Calculated properties

When Asᵢ in elemental silicon-I (charge 0, spin 1/2, about Cs symmetry, nucleus: Si with 4 Si at 2.36 Å, 5.29 Å from the atom with the most spin, mean of 2 alike) is calculated with DD-PBE0 on HSE06 geometries, the local spin population from Voronoi analysis is 0.009 electrons.